First-principles data

Ba2Au2SnP [P-6m2]
functional: r²SCAN
mean interband ε2 from 800 to 2500 nm: 11

Fe1 Ir1 Nb1 Pt1 [I-4m2]
functional: r²SCAN
unscreened plasma energy of free electrons: 5.32 eV
sunlight absorbed by an opaque piece: 43 %
daylight through a 10 nm film: 14 %
width of hyperbolic range: 0.00 eV
mean interband ε2 from 800 to 2500 nm: 24

As1 In3 Se3 [Pmn2_1]
functional: r²SCAN+rVV10
shear modulus: 15.3 GPa
Young's modulus: 39.6 GPa
Poisson ratio: 0.29
density: 5.34 g/cm³
hydrostatic bulk modulus: 31.6 GPa
universal anisotropy index: 2.2

La2AgBi [P4/mmm]
functional: r²SCAN+rVV10
sizes of spin moments (with spin-orbit coupling, La): 0.25 μB
net spin moment (with spin-orbit coupling): 0.96 μB per formula unit

CaCuIn [Pnma]
functional: r²SCAN
states at the Fermi level per eV per atom of its element (Ca 3d): 0.31
states at the Fermi level per eV per atom of its element (Cu 3d): 0.067
states at the Fermi level per eV per atom of its element (In 5s): 0.037
states at the Fermi level per eV per atom of its element (In 5p): 0.52

C7H3N4I [P2_1]
functional: r²SCAN+rVV10 shifted to the HSE06 gap
refractive index at long wavelengths: 1.95
electronic permittivity: 3.82
refractive index at 589 nm: 2.05
birefringence at long wavelengths: 0.452
birefringence at 589 nm: 0.532
Abbe number: 13

O12 Os2 Y5 [C2/m]
functional: r²SCAN
energy above hull: 7 meV/atom
cohesive energy: 6.71 eV/atom
density: 6.79 g/cm³
formation energy with spin-orbit coupling: -2.981 eV/atom

ordered YGa1.5Al0.5 [Fmmm]
functional: r²SCAN
states at the Fermi level per eV per atom of its element (Y 4d): 0.74
states at the Fermi level per eV per atom of its element (Ga 4s): 0.013
states at the Fermi level per eV per atom of its element (Ga 4p): 0.18
states at the Fermi level per eV per atom of its element (Al 3p): 0.20

C1 Hf3 P1 [Cmcm]
functional: r²SCAN
colour CIELAB (L*): 75
colour CIELAB (a*): 2
colour CIELAB (b*): 6
colour CIELAB (C*): 6

Ag1 Hf1 Mg1 Pd1 [F-43m]
functional: r²SCAN
nearest neighbours (Hf–Ag): 2.85 Å
nearest neighbours (Hf–Pd): 2.85 Å
nearest neighbours (Mg–Pd): 2.85 Å

Cu1 Ga4 Pd1 Y2 [Amm2]
functional: r²SCAN
bulk modulus: 101 GPa

Sr5Ga5Si [P-6m2]
functional: r²SCAN
states at the Fermi level per eV per atom of its element (Sr 4d): 0.29
states at the Fermi level per eV per atom of its element (Ga 4s): 0.023
states at the Fermi level per eV per atom of its element (Ga 4p): 0.32
states at the Fermi level per eV per atom of its element (Si 3p): 0.39

O13 Sr5 V3 [P6_3/m]
functional: r²SCAN shifted to the HSE06 gap
refractive index at 589 nm (across c): 1.88
refractive index at 589 nm (along c): 1.86

Fe2 Ge7 U3 [Cmmm]
functional: r²SCAN
unscreened plasma energy of free electrons: 2.57 eV
least unscreened plasma energy over polarisations: 1.58 eV
lowest plasmon: 16.60 eV
sunlight absorbed by an opaque piece: 46 %
daylight through a 10 nm film: 25 %
width of hyperbolic range: 0.00 eV

Fr1 Lu1 Se2 [R-3m]
functional: r²SCAN+rVV10
field gradient Vzz (Fr): -42.0 ×10²¹ V/m²
field gradient's asymmetry (Fr): 0.00
field gradient Vzz (Lu): 3.19 ×10²¹ V/m²
field gradient's asymmetry (Lu): 0.00
quadrupole coupling size (Lu): 269 MHz
highest NQR line (Lu): 57.6 MHz

P3 Rh6 Sc1 Si1 [P-6]
functional: r²SCAN
density: 8.43 g/cm³